- MnRh₆Al₅ in No. 65: r²SCAN net magnetic moment μ 0.39 μB/atom
- Cu₂ZrF₈ in No. 97, (101)-oriented surface, 14.1 Å thick: HSE net magnetic moment μ 0.18 μB/atom
- NpOI in No. 129: rVV10 net magnetic moment μ 1.33 μB/atom
- CrIrGa₂ in No. 225, (110)-oriented surface, 8.5 Å thick: HSE net magnetic moment μ 0.90 μB/atom
- Pt₂Ni in No. 139, (001)-oriented surface, 11.0 Å thick: HSEsol net magnetic moment μ 0.58 μB/atom
- SrPdMnGe₂ in No. 119, (100)-oriented surface, 6.4 Å thick: HISS net magnetic moment μ 0.79 μB/atom
- LiBa₂RuO₆ in No. 225, (110)-oriented surface, 8.5 Å thick: optB88-vdW net magnetic moment μ 0.09 μB/atom
- TiVO₄ in No. 11, (010)-oriented surface, 5.5 Å thick: GGA-PBEsol net magnetic moment μ 0.17 μB/atom